Calculated properties

LDA predicts that NbSiO4 in #119 has an average volume per atom of 10.7 Å³ per atom.
MS2 predicts that NbTaLi2O6 in #107 (biaxial ε∥ = +0.75%, (001) plane) has an energy relative to the unstrained structure of 1.115 meV atom⁻¹ and an average in-plane stress (tensile positive) of 2.154 GPa.
LDA gives a two-dimensional structure of SnSSe a VBM depth below vacuum of 6.39 eV.
PET-OMat-S (machine-learned potential) predicts that HfWO5 in I4mm has a min. optical phonon freq. at Γ (imag. as negative) of -169.4 1/cm.
PBE gives aluminate sodalite Al6Cd4O12S (under uniaxial strain of -3% in the [111] direction) a CBM effective mass of 0.38 m₀.
revPBE+D3(BJ) predicts that Zn2Mg5O7 in #139 has an E_form of -2.28 eV atom⁻¹.
LDA predicts that Mn2LiTe4 in #227 (ferromagnetic) has a net magnetization of 0.97 μ_B/atom.
GFN1-xTB (tight binding) predicts that a sheet of Zr3S4Se2 has a calculated bandgap of 0.84 eV.
PET-OMat-S (machine-learned potential) gives L10 PtPd in P4/mmm (-0.75% biaxial strain in the (001) plane) an energy relative to the unstrained structure of 0.895 meV atom⁻¹ and an average in-plane stress (tensile positive) of -1.256 GPa.
EAM (force field) predicts that CoPtNi in Imm2 (-1% biaxial strain in the (001) plane) has an average volume per atom of 11.9 Å³ per atom.
PBEsol predicts that YNa3F6 in #225 (remark: doubtful) has a hole effective mass (harmonic mean over directions) of 4.584 m₀.
PBEsol predicts that GeCSi6 in #8 (biaxial ε∥ = -1.2%, (100) plane) has an average volume per atom of 17.7 Å³ per atom.